Calculated properties

| crystal | symmetry | method | plasma frequency [eV] | rms Fermi velocity [×10⁵ m/s] | resistivity times mean free path [×10⁻¹⁶ Ω m²] | lowest plasma frequency [eV] | highest plasma frequency [eV] | resistivity times mean free path along best axis [×10⁻¹⁶ Ω m²] |
|---|---|---|---|---|---|---|---|---|
| Hf8Pd3In | P4/mmm | r2SCAN | 3.66 | 3.88 | 15.3 | 2.80 | 4.02 | 12.5 |
| Y6WTe2 | P-62m | r2SCAN+rVV10 | 2.04 | 2.34 | 30.0 | 1.90 | 2.30 | 24.0 |
| Ba2SmCu3O7 | Pmmm | r2SCAN | 2.17 | 3.49 | 38.5 | 0.52 | 3.27 | 18.1 |
| NiPdSb2Sr | P4/nmm, tetragonal | r2SCAN | 3.76 | 4.76 | 18.0 | 1.94 | 4.40 | 13.5 |
| CoFe2 | Cmmm, orthorhombic | r2SCAN | 6.39 | 7.08 | 10.2 | 6.31 | 6.45 | 9.89 |
| In4Sn4Sr | P42/nmc, tetragonal | r2SCAN | 2.37 | 5.94 | 57.6 | 2.05 | 2.90 | 43.2 |
| Ge3La2Ni4Pt | P-4m2, tetragonal | r2SCAN | 4.00 | 3.91 | 12.8 | 2.17 | 4.66 | 9.56 |
| Ni2PdPtV | P21/m, monoclinic | r2SCAN | 2.87 | 2.45 | 16.5 | 2.14 | 3.22 | 13.5 |
| In2Pt2RuSnY3 | Amm2, orthorhombic | r2SCAN | 2.88 | 3.33 | 22.5 | 2.57 | 3.19 | 16.2 |
| Al5Ti | P6322, hexagonal | r2SCAN | 4.05 | 5.00 | 16.5 | 3.75 | 4.19 | 15.6 |
| MgMoPd6 | P4/mmm, tetragonal | r2SCAN | 2.94 | 3.92 | 24.0 | 1.01 | 3.53 | 16.6 |
| Cu3GaPt4 | I4/mmm, tetragonal | r2SCAN | 5.45 | 6.54 | 11.6 | 5.34 | 5.67 | 11.3 |
| Nb3PSe3 | P63/m, hexagonal | r2SCAN | 2.02 | 2.72 | 34.9 | 1.62 | 2.64 | 21.4 |
| Sc3FeCo8 | R3m | r2SCAN | 3.31 | 2.36 | 13.5 | 3.00 | 3.46 | 12.6 |
| WPt2Ag | P4/mmm | r2SCAN | 5.78 | 6.97 | 11.0 | 5.66 | 5.85 | 10.9 |
| AuNb5Pt4 | P4/mmm, tetragonal | r2SCAN | 5.89 | 6.14 | 9.55 | 4.44 | 6.49 | 8.09 |